aqueous conversion of [TaO(C2H4NO2)2(OH)(H2O)] (distorted pentagonal bipyramidal, singlet, ligand bound by 2 amine N and 2 carboxyl O) to [TaO(C2H4NO2)(C2H5NO2)(OH)2] (octahedral, singlet, ligand bound by 1 amine N and 2 carboxyl O, protonated at amine N), balanced by liquid water; ligand, in any protonation state: glycinate | r2SCAN-D4/SMD//B3LYP-D4 with no outer waters (remark: not checked against measurements) | standard Gibbs energy change at 25 °C: 3.9 kJ/mol
the reaction BH2OC(CH3)(CHC(CH3)(O))* → acac* + BH2* on Co(0001), acac: acetylacetonate | rev-vdW-DF2 (remark: not checked against measurements) | surface reaction energy ΔE, each adsorbate in its own cell: 0.38 eV
product complex of the gas-phase reaction Si(CH3)3(N(CH3)2) + Si(O)(OSiH3)3 → Si(CH2)(CH3)2(N(CH3)2) + Si(OH)(OSiH3)3, doublet; second reactant: a molecular model of a non-bridging oxygen, which is an Si-O radical; surface modeled: silica | PW6B95-D3(BJ)//ωB97X-D3(BJ) (remark: not checked against measurements) | H_rel (298 K, separated reactants as zero): -129.7 kJ/mol
amorphous In-Ga oxide (In:Ga = 3:1), O atom (bonded to 3 In and 1 Ga at 1.85 to 2.57 Å), defect-free, quenched sample 4 | HSE06 on r2SCAN geometries (remark: such values missed their lab check; a learned potential made the glass) | ¹⁷O quadrupole coupling constant (C_Q): 2.67 MHz
a-InGaZnO4 obtained at a quenching rate of 3 K ps⁻¹, Ga atom (bonded to 4 O; 3.36 Å from the defect) at an O vacancy (charge +2; the missing O was bonded to 1 In, 1 Ga and 2 Zn; nearest metals Zn at 2.1 Å, Zn at 2.2 Å, Ga at 2.2 Å, In at 2.3 Å and Ga at 2.9 Å) | r2SCAN (remark: such values missed their lab check; a learned potential made the glass) | quadrupole interaction constant C_Q of the ⁷¹Ga nucleus: -21.4 MHz | EFG asymmetry parameter η: 0.20
bare Mo(110), MoOCl4 adsorbed on a full inhibitor layer of (dimethylamino)trimethylsilane (bound by SiMe3(NMe2) → SiC5H14N* + ½ H2; 2.0 per nm²), 1.54 nm² cell | transition-state theory on r2SCAN+rVV10 (remark: not checked against measurements; the inhibitors move aside, over an unknown barrier; with estimated vibrations) | Arrhenius activation energy Ea,des for desorption of the intact molecule, T = 400 °C: 3.32 eV | log10 of the attempt frequency for molecular desorption in s⁻¹ at 400 °C: 17.6 | lg(k_des/s⁻¹), molecular desorption, T = 250 °C: -14.4 | lg(k_des/s⁻¹), molecular desorption, T = 400 °C: -7.3 | lg(k_des/s⁻¹), molecular desorption, T = 550 °C: -2.8
hexagonal NTa (P-6m2, hexagonal), V_Ta–C complex, C next to 1 N, host N displaced off the lattice sites, including the vacancy's formation, C taken from CH4 with release of H2, removed Ta referred to the pure element | r2SCAN (remark: not checked against measurements) | solution energy without ZPE correction: 8.02 eV | dissolution energy including zero-point vibrational energy: 7.49 eV
gaseous InH3(NCMe), name: (acetonitrile)trihydridoindium | ωB97X-D3(BJ) | zero-point energy correction: 1.772 eV
YRu2Si2 (I4/mmm) | r2SCAN (remark: not checked against measurements) | (ρ₀λ)_a, constant mean free path: 16.2 ×10⁻¹⁶ Ω m² | ρ₀λ product along c (constant mean free path approximation): 9.95 ×10⁻¹⁶ Ω m² | directionally averaged resistivity–mean free path product, constant-λ approximation: 13.4 ×10⁻¹⁶ Ω m²
amorphous Al2O3 with 7.2×10¹⁴ F atoms/cm², reaction Al(hfac)* + F* + Hhfac(g) → Al(hfac)2* + HF(g) at a top Al atom (originally bonded to 2 O and 2 F), 1.11 nm² cell | rev-vdW-DF2//r2SCAN+rVV10 (remark: not checked against measurements; a state may be metastable; crowded by its periodic images; one patch of a glass that a learned potential made; the surface is metastable, as it has a lower form) | reaction energy ΔE for taking up the ligand: 0.05 eV
gas-phase reaction TiCl3(NHiPr) → TiHCl3 + HN=CMe2 | transition-state theory on ωB97M-V//PBE0-D3(BJ) (remark: not checked against measurements; the saddle lies below the separated products) | base-10 logarithm of the high-pressure limiting rate constant (in s⁻¹) at 200 °C: -5.7 | base-10 logarithm of the high-pressure limiting rate constant (in s⁻¹) at 300 °C: -2.4 | base-10 logarithm of the high-pressure limiting rate constant (in s⁻¹) at 400 °C: 0.0
α-cristobalite SiO2(101) with 4.9 single silanols per nm², C atom (in C12H31MoN4; bonded to 3 H and C; C-C 1.54 Å; one of 3 alike) of the adsorbed product of the step O-H* + Mo(NtBu)2(NMe2)2 → O-Mo(NtBu)(NHtBu)(NMe2)2*, coverage 0.61 per nm² | HSE06 ΔSCF on r2SCAN+rVV10 geometries (remark: its lab check passed, but had no case like this; the product may have lower forms) | C 1s core-level binding energy (CLBE, from the surface's pre-adsorption vacuum level, aligned to one measured peak): 290.83 eV
gas-phase reaction HfCl4(thf) → HfCl4 + THF, thf: tetrahydrofuran | PBE0-D3(BJ) | Hf-O bond length to the leaving ligand in the reactant: 2.288 angstrom | summed Wiberg-Mayer bond order to the departing ligand: 0.31 | relaxed force constant (1/compliance constant) of the scissile bond: 85 N/m | Bader fragment charge of the leaving ligand before dissociation: 0.06 e | De (frozen fragment geometries): 132 kJ/mol
gas-phase dissociative ionization e⁻ + PdCp(allyl) → PdCp⁺ + allyl + 2 e⁻ | PBE0-D3(BJ)//ωB97X-D3(BJ) (remark: not checked against measurements) | thermochemical threshold at 0 K: 9.75 eV
substrate-free Hf0.5Zr0.5O2 film with a thickness of 8 cation layers, cut parallel to the (101) plane of the polar Pca21 crystal, polar axis c, Hf and Zr in alternate planes, at -3% biaxial strain, with 1 × (OH⁻ added on the positive face and H⁺ added on the negative face) per 35 Å² cell | HSE06 on r2SCAN+rVV10 geometries (remark: not checked against measurements; sensitive to the arrangement of H) | E_vac at the face with positive polarisation charge referenced to E_vac at the face with negative polarisation charge: 0.07 eV
bare Cu(100), O atom (bonded to 4 Cu of the surface) of reacted O3 (split into O (on Cu) and O2 (on Cu)), coverage 0.99 per nm² | PBEsol ΔSCF on r2SCAN+rVV10 geometries (remark: not checked against measurements; other products may be lower) | O 1s binding energy shift relative to O bonded to O in gas-phase O3, after adding the work function of the adsorbate-free surface: -7.74 eV
trigonal NNb2 (P-31m, trigonal), V_Nb–H complex, H next to 3 Nb and 1 N | r2SCAN (remark: rough, from a coarse k-mesh) | relaxation volume ΔV_rel: -3.8 Å^3
amorphous phase of In-Ga-Zn-O with 4:1:1 cation stoichiometry, In atom (bonded to 4 O; 3.31 Å from the defect) at an O vacancy holding one H (charge +1; as H on metal; the missing O was bonded to 4 In; nearest metals In at 2.0 Å, In at 2.3 Å, In at 2.6 Å, In at 2.6 Å and In at 3.5 Å) | r2SCAN (remark: not checked against measurements; a learned potential made the glass; without the cell's charged background, about 0.2 eV higher per unit of positive charge; with the core hole its sign may differ) | initial-state In 1s core-level binding energy shift relative to the In average in the defect-free film: -0.22 eV | In 1s binding energy shift in the initial-state approximation, relative to the same atom without the defect: 0.04 eV
an isolated pair of neutral Rh and Hg atoms, lowest electronic state found, classical scattering by the repulsive part of the potential, Hg striking Rh at rest, by laboratory energy | scalar-relativistic r2SCAN (remark: not checked against measurements) | stopping cross section due to elastic nuclear collisions at 295 eV: 731 eV Å² | stopping cross section due to elastic nuclear collisions at 885 eV: 1430 eV Å² | stopping cross section due to elastic nuclear collisions at 2949 eV: 2760 eV Å² | stopping cross section due to elastic nuclear collisions at 8848 eV: 4680 eV Å²
pristine TiN(100), MoCl5 adsorbed on a full inhibitor layer of benzenethiol (bound by PhSH → C6H5S* + ½ H2; 2.8 per nm²), less one molecule per cell,, 1.78 nm² cell, gas at 10 Pa | transition-state theory on r2SCAN+rVV10 (remark: not checked against measurements; the inhibitors move aside, over an unknown barrier; with estimated vibrations) | log10 of the equilibrium site occupancy (fraction of sites) by the intact molecule at 400 °C, neglecting reactions: 0.0
one Co atom on a free-standing h-BN sheet, one layer thick, with a 21.8° grain boundary built from 5-7 dislocation cores with N-N bonds, where it lands from below | r2SCAN+rVV10 | QTAIM charge of Co: 0.83 e | Hirshfeld moment on Co: 1.09 Bohr magnetons | net magnetic moment (spin): 1 Bohr magnetons | shortest Co–N distance d_min: 1.75 angstrom
atomic S on the Si-terminated C54-TiSi2(111) surface, axes a < b < c, 1.5 S atoms/nm², most stable site | RPBE on rescaled rev-vdW-DF2 geometries (remark: the same calculation in rev-vdW-DF2 missed its lab check on pure metals; the clean surface is partly reconstructed) | adsorption energy of S relative to H2S(g) − H2(g) (negative = exothermic): -0.96 eV
reaction SiCl2(OH)(g) + e⁻ → SiCl(OH)⁺(g) + Cl(g) + 2e⁻ | PBE0-D3(BJ)//ωB97X-D3(BJ) (remark: not checked against measurements) | thermochemical threshold at 0 K: 12.14 eV
surface reaction cyclo[C(CH3)(SiCl2)CHCHCHCH](ads) → cyclo[C(CH3)(SiCl)CHCHCHCH](ads) + Cl(ads) on PtSi(011) (Si termination, b < a < c setting) | RPBE//rev-vdW-DF2 | activation energy from the adsorbed reactant: 0.26 eV
substitutional hydrogen on an oxygen site, H_O, in amorphous indium gallium zinc oxide (In:Ga:Zn = 1:3:2), mean over sites | HSE06 + transition-state theory with r2SCAN prefactors (remark: a learned potential made the glass; not checked against measurements) | lg(k/s⁻¹) for the lowest-barrier H jump from metal to metal at 100 °C in charge state +1: -9.5 | lg(k/s⁻¹) for the lowest-barrier H jump from metal to metal at 250 °C in charge state +1: -2.9 | lg(k/s⁻¹) for the lowest-barrier H jump from metal to metal at 400 °C in charge state +1: 0.7
a parallel bilayer of MoS2 sliding from AbA BcB to AbA CaC stacking, at +1% biaxial strain, sites lettered from the bottom, anions in capitals | rev-vdW-DF2 (remark: not checked against measurements; sensitive to the choice of valence shells) | interlayer cohesive energy: 22.36 meV/Å² | energy barrier to lateral sliding of the layers: 16.88 meV per unit cell | sliding energy barrier per unit area: 1.910 meV/Å² | theoretical shear strength for interlayer slip: 525 MPa
Sb-substituted CoSi2(111) (Si-terminated, one Si → Sb, site depth 4.5 Å) | r2SCAN+rVV10 on rescaled rev-vdW-DF2 geometries (remark: the same calculation in rev-vdW-DF2 missed its lab check on pure metals; the thin clean slab is slightly more stable with its upper planes slid) | substitutional incorporation energy (Sb source: gaseous SbH3 minus 3/2 H2, Si sink: crystalline Si): 0.39 eV | energy of the impurity at this site relative to the same kind of site 6.1 Å deep (negative means more stable here): 0.02 eV
gas-phase reaction AlMe2(OiPr) + H2O → AlMe2(OH) + iPrOH | transition-state theory on PBE0-D3(BJ) (remark: not checked against measurements; the saddle lies below the separated products; the reactants first form a complex; the barrier from the reactants' complex may be much higher; at the collision or kT/h limit) | log10(k_obs/s⁻¹) under pseudo-first-order conditions, 100 Pa co-reactant, 300 °C: 6.9
reaction WO2Cl2(g) + Si2H6(g) → WO2(SiH3)Cl(g) + SiH3Cl(g) | ωB97M-V//ωB97X-D3(BJ) (remark: not checked against measurements; DFT didn't confirm the whole path; part of the path wasn't followed, so the barrier may be higher) | relative enthalpy ΔH of the singlet TS at 298 K (separated reactants as zero): 128.5 kJ/mol
YAG (Al5O12Y3), point defect Mo_Y | HSE06 (remark: less sure for a partly filled d or f shell; the host's gap may be too narrow) | (1-/0) acceptor level above the valence band: 5.26 eV | (1-/0) acceptor level below the conduction band: 1.04 eV
intermediate in the gas-phase ligand-exchange reaction MoI4 + AlH3 → MoHI3 + AlH2I, triplet, with both the old and the new bonds, off the path | ωB97M-V//ωB97X-D3(BJ) (remark: not checked against measurements) | H_rel (298 K, separated reactants as zero): -104.0 kJ/mol
CsCl-type NiAl bicrystal with Co-for-Ni substitution at its Σ5 (310)[001] symmetric tilt boundary, 1.29 solute atoms per nm² | PBEsol + Landauer transport (remark: the same calculation in r2SCAN missed its lab check on pure metals' clean boundaries; the solute hardly binds there; the solute's site lies off the boundary plane; what a magnetic solute adds depends strongly on the functional; the functionals differ on the solute's moment; may not be converged; its magnetic state is unsure) | segregation-induced change in GB specific resistance: 0.054 fΩ m² | area-specific resistance: 0.611 fΩ m² | average electron reflection coefficient: 38.1 % | Landauer G/A: 0.6235 ×10¹⁵ S/m²